Computed values

SrRuFeGe2 [I-4m2], neutral Fe vacancy, 25-atom cell by r2SCAN meta-GGA -> density of states within about 0.4 eV of the Fermi level 0.489 states/eV per atom, spin polarisation near the Fermi level -16.68 %, net spin moment of the cell 9.34 μB, largest spin moment on one atom 2.710 μB
Nb2W2S7Te [P3m1], Sb substituting for W (site 2 of 2), 1 in 6 by rVV10 -> density of states within about 0.4 eV of the Fermi level 0.521 states/eV per atom
tetragonal TaVSi [P4/nmm] by optB86b-vdW -> density of states within about 0.4 eV of the Fermi level 0.562 states/eV per atom
trigonal PuH3 [P-3m1], scandium on the plutonium site, site fraction 1/12 by HSE06 hybrid DFT (remark: doubtful) -> density of states within about 0.4 eV of the Fermi level 0.005 states/eV per atom, net spin moment of the cell 5 μB, largest spin moment on one atom 4.249 μB
ZrPd2Sn [Fm-3m] by DFT-LDA -> density of states within about 0.4 eV of the Fermi level 0.469 states/eV per atom
trigonal ScHfN [P3m1], neutral hafnium antisite on the scandium site, supercell of 27 atoms by r2SCAN-L -> density of states within about 0.4 eV of the Fermi level 0.700 states/eV per atom
tetragonal Mg2ZrPt9 [P4/mmm], neutral magnesium antisite on the platinum site (site 1 of 4), supercell of 24 atoms by DFT (PBEsol) -> density of states within about 0.4 eV of the Fermi level 0.591 states/eV per atom
orthorhombic NbCoSi [Pnma] by HSE06 hybrid DFT -> density of states within about 0.4 eV of the Fermi level 0.237 states/eV per atom
hexagonal SrCo3Ge2 [P6/mmm], arsenic on the germanium site, site fraction 1/12 by r2SCAN+SOC -> density of states within about 0.4 eV of the Fermi level 0.711 states/eV per atom
tetragonal PdPtSi [P4/nmm] by r2SCAN meta-GGA -> density of states within about 0.4 eV of the Fermi level 0.208 states/eV per atom, shear modulus (Hill average) 59.05 GPa, Young's modulus (Hill average) 160.3 GPa, elastic constant C11 247.8 GPa, elastic constant C12 159.5 GPa, elastic constant C13 130.3 GPa
orthorhombic Pt7Cu5 [Pmm2], cobalt on the platinum site (site 5 of 5), 14.3% Co doping by HSE06 hybrid DFT -> density of states within about 0.4 eV of the Fermi level 0.370 states/eV per atom, spin polarisation near the Fermi level -5.69 %, net spin moment of the cell 2.901 μB, largest spin moment on one atom 2.510 μB
monoclinic ordered Hf1.5Zr1.5PAs [Cm] by DFT-LDA -> density of states within about 0.4 eV of the Fermi level 0.609 states/eV per atom
cubic YPo [Fm-3m] by vdW-DF2 -> density of states within about 0.4 eV of the Fermi level 0.720 states/eV per atom
rhombohedral Ta2Mo3 [R-3m], neutral molybdenum monovacancy (next to 4 Mo and 4 Ta), supercell of 35 atoms by WC -> density of states within about 0.4 eV of the Fermi level 0.635 states/eV per atom
monoclinic MoPt4Ni3 [C2/m], cobalt on the nickel site (next to 4 Mo and 8 Pt), site fraction 1/12 by r2SCAN meta-GGA -> density of states within about 0.4 eV of the Fermi level 1.000 states/eV per atom, spin polarisation near the Fermi level -32.11 %, largest spin moment on one atom 1.905 μB
La12Y3In [P4/mmm], neutral La-on-Y antisite (site 1 of 2), 32-atom cell by HSE06 hybrid DFT -> density of states within about 0.4 eV of the Fermi level 1.171 states/eV per atom
body-centered cubic Ta, substitutional hafnium atom, site fraction 1/32 by HSE12 -> density of states within about 0.4 eV of the Fermi level 1.003 states/eV per atom
orthorhombic TiNbWRu [Pmmm] by HSE06 hybrid DFT -> density of states within about 0.4 eV of the Fermi level 0.493 states/eV per atom
tetragonal Nb3B2 [P4/mbm], gallium on the boron site, site fraction 1/12 by r2SCAN+SOC -> density of states within about 0.4 eV of the Fermi level 0.314 states/eV per atom
Pt5Pd2Zn [I4/mmm], Al substituting for Pt (next to 8 Pt and 4 Zn), 1 in 25 by HSE06 hybrid DFT -> density of states within about 0.4 eV of the Fermi level 0.616 states/eV per atom
tetragonal MnAu2Al [P4/mmm] by HSE06 hybrid DFT (remark: not the ground state) -> density of states within about 0.4 eV of the Fermi level 0.267 states/eV per atom, spin polarisation near the Fermi level -20.74 %, largest spin moment on one atom 4.433 μB
cubic TiFe4Au [F-43m], neutral titanium antisite on the gold site, supercell of 24 atoms by DFT-LDA -> density of states within about 0.4 eV of the Fermi level 1.026 states/eV per atom, spin polarisation near the Fermi level -11.45 %, net spin moment of the cell 23.08 μB, largest spin moment on one atom 1.670 μB
δ-Pd2Al3 [P-3m1], Zn substituting for Pd, 1 in 18 by AM05 -> density of states within about 0.4 eV of the Fermi level 0.234 states/eV per atom
monoclinic Mg5Au6Ga [C2/m], neutral magnesium monovacancy (next to 8 Au and 6 Mg), supercell of 24 atoms by revTPSS (remark: doubtful) -> density of states within about 0.4 eV of the Fermi level 0.313 states/eV per atom
AgAl7 [R-3m] by DFT-LDA -> density of states within about 0.4 eV of the Fermi level 0.352 states/eV per atom
monoclinic GaSnBi [Cm] by MS-B86bl -> density of states within about 0.4 eV of the Fermi level 0.470 states/eV per atom
A15 V3Pd [Pm-3n], sodium on the vanadium site, site fraction 1/24 by r2SCAN+rVV10 -> density of states within about 0.4 eV of the Fermi level 1.133 states/eV per atom
triclinic SrLaGa2 [P-1], germanium on the gallium site (8-fold site), site fraction 1/16 by DFT (PBEsol) -> density of states within about 0.4 eV of the Fermi level 0.823 states/eV per atom
tetragonal ordered BaMg0.75Zn0.25 [P4/mmm] by DFT (PBEsol) -> density of states within about 0.4 eV of the Fermi level 0.931 states/eV per atom
monoclinic ordered CaIrGa0.5Al0.5 [C2/c] by DFT (PBEsol) -> density of states within about 0.4 eV of the Fermi level 0.404 states/eV per atom
rhombohedral Mg8ScPt6 [R-3] by r2SCAN+SOC -> density of states within about 0.4 eV of the Fermi level 0.387 states/eV per atom
tetragonal Ag2CuInS4 [I-4], neutral lithium in an interstitial position, supercell of 32 atoms by HSE06 hybrid DFT -> density of states within about 0.4 eV of the Fermi level 0.506 states/eV per atom